Simulation summary

| Compound | Symmetry | Case | Method | Remark | Result | measured |
|---|---|---|---|---|---|---|
| Ru<sub>4</sub>GeSi<sub>3</sub> | R3, rhombohedral | - | DFT-r2SCAN | - | formation energy -0.54 eV atom⁻¹ | - |
| Al<sub>3</sub>Rh | Pm-3m, cubic | +1% uniaxial strain along [111] | rev-vdW-DF2 | - | average volume per atom 14.5 Å^3/atom | - |
| K2NiF6 | Fm-3m | - | DFT-PBE | - | average volume per atom 15.7 Å^3/atom | - |
| MnGeSe3 | R3 | - | DFT-PBE | not the ground state | ρ<sub>calc</sub> 5.570 g cm⁻³; mean nearest-neighbor separation 2.533 Å; a-axis length 6.568 Å; c-axis lattice parameter 17.45 Å; average of the 4 shortest interatomic distances from the Se site 2.613 Å | - |
| Cu<sub>2</sub>Cd | I4/mmm, tetragonal | - | DFT-r2SCAN | - | ρ<sub>calc</sub> 9.252 g cm⁻³; mean nearest-neighbor separation 2.564 Å; a-axis length 3.046 Å; c-axis lattice parameter 9.264 Å; average of the 14 shortest interatomic distances from the Cd site 2.860 Å | Cu2Cd (P63/mmc): density = 9.01 g/cm³ |
| ScGe<sub>2</sub>SbTe<sub>5</sub> | P3m1, trigonal | +1.5% biaxial strain in the (0001) plane | DFT-PBE | - | electron effective mass m* 0.25 m_0 | - |
| magnesium metaniobate (MgNb<sub>2</sub>O<sub>6</sub>) | P4<sub>2</sub>/mnm, tetragonal | - | DFT-PBEsol | - | a-axis length 4.723 Å; c-axis lattice parameter 9.150 Å; ρ<sub>calc</sub> 4.982 g cm⁻³; mean nearest-neighbor separation 1.986 Å | MgNb2O6 (columbite, Pbcn): density = 5.04 g/cm³ |
| CrInBr<sub>3</sub> | P2<sub>1</sub>/c, monoclinic | -1% biaxial strain in the (001) plane | rev-vdW-DF2 | - | average volume per atom 28.0 Å^3/atom | - |
| RbCr2F7 | P2/m | - | DFT-r2SCAN | - | largest on-site spin moment 2.850 Bohr magnetons | - |
| ZnCdS<sub>2</sub> | Cm, monoclinic | +1% uniaxial strain along [001] | DFT-PBEsol | - | largest S–ligand distance in the first coordination shell 2.520 Å; mean ε<sub>trans</sub> -0.345 % | - |
| MnPtS4 | P2/m | - | DFT (LDA) | - | average volume per atom 16.1 Å^3/atom | - |
| α-quartz GeO2 | P3221 | - | GW (G0W0@PBEsol) | - | computed electronic band gap 5.71 eV | band gap = 6.6 eV (hexagonal, quartz type) |
| CsGeClI<sub>2</sub> | Pmmm, orthorhombic | - | DFT-PBE | - | lowest zone-center optical phonon frequency (negative if imaginary) -180.2 cm^-1 | - |
| hydrogen iodide (HI) | Cmc2<sub>1</sub>, orthorhombic | - | PBEsol+D3(BJ) | - | computed direct band gap 3.715 eV | - |
| TiSn3S6Se2 | Cm | +2.4% biaxial strain in the (001) plane | DFT-PBEsol | - | largest S–ligand distance in the first coordination shell 2.682 Å; lattice strain Δd/d<sub>0</sub> of the (001) planes -1.230 % | - |
| copper indium selenide (CuInSe<sub>2</sub>) | Pmm2, orthorhombic | - | DFT-PBEsol | - | computed electronic band gap 0.00 eV | CuInSe2 (phase not stated): band gap = 1.01 eV (300 K, slightly Cu-poor, about 23% Cu) |